First-principles data

According to PET-OMat-S (machine-learned potential), CN$_{2}$Ta$_{4}$ (space group I-4m2) has an E$_{f}$ of -0.86 eV per atom.
At the r²SCAN level, BInNSb (space group R3m) shows an E$_{f}$ of 0.04 eV per atom.
According to GGA-PBEsol, BiPt$_{2}$Sn (space group P-6m2) has an E$_{f}$ of -0.40 eV per atom.
According to SCAN, Al$_{2}$AsP (space group Pmmm) (3/3 superlattice) (remark: doubtful: it includes the strain energy of another functional's geometry) has an E$_{f}$ of -0.31 eV per atom.
At the GGA-PBEsol level, BaNbO$_{6}$SrTi (space group P4mm) (1/1 superlattice) shows an E$_{f}$ of -3.13 eV per atom.
According to PBE+D3(BJ), Se$_{4}$TiZr (space group P-3m1) has an E$_{f}$ of -1.21 eV per atom.
According to GGA-PBEsol, Hf2MoWN4 (space group P-6m2) (1 + 1 superlattice) has an E$_{f}$ of -1.02 eV per atom.
At the SevenNet-l3i5 (machine-learned potential) level, Fe$_{2}$NiPt (space group Pmmm) (remark: doubtful: it relaxed to a cell whose proportions differ from the given one's by over 8%) shows an E$_{f}$ of -0.20 eV per atom.
At the revPBE level, AlAs$_{3}$In$_{2}$ (space group P3m1) (remark: doubtful: it includes the strain energy of another functional's geometry) shows an E$_{f}$ of -0.29 eV per atom.
At the GGA-PBEsol level, Ag$_{3}$Au$_{3}$InSn (space group P-6m2) (3/3 superlattice) shows an E$_{f}$ of -0.09 eV per atom.
At the GGA-PBE level, Be$_{2}$GeNbSiY (space group P3m1) (1/1 superlattice) shows an E$_{f}$ of -0.52 eV per atom.
According to SevenNet-0 (machine-learned potential), Mg$_{2}$SSe (space group R3m) has an E$_{f}$ of -1.33 eV per atom.
At the rev-vdW-DF2 level, a 2D slab of Bi$_{2}$SeTe$_{2}$ shows an E$_{f}$ of -0.19 eV per atom.
At the GGA-PBEsol level, CuAu-ordered AsGa$_{2}$Sb (remark: doubtful: it includes the strain energy of another functional's geometry) shows an E$_{f}$ of -0.19 eV per atom.
At the DFT-LDA level, AlGaSe$_{2}$Te$_{2}$Tl$_{2}$ (space group R3m) (1/1 superlattice) (remark: doubtful: it includes the strain energy of another functional's geometry) shows an E$_{f}$ of -0.22 eV per atom.
According to PW91, AlGa$_{2}$P$_{3}$ (space group P3m1) has an E$_{f}$ of -0.51 eV per atom.